{"formula": "MnPt4Al3", "sg": "R-3m", "xc": "r²SCAN", "magnetization [T]": 0.44, "spin polarisation at the Fermi level [%]": 4}
{"formula": "La3Au5Zn6", "sg": "Immm", "xc": "r²SCAN", "ε2 at 0.5 eV excluding the intraband (Drude) term": 91, "ε2 at 0.75 eV excluding the intraband (Drude) term": 57, "ε2 at 1 eV excluding the intraband (Drude) term": 47, "ε2 at 1.25 eV excluding the intraband (Drude) term": 33, "ε2 at 1.5 eV excluding the intraband (Drude) term": 27, "ε2 at 2 eV excluding the intraband (Drude) term": 17}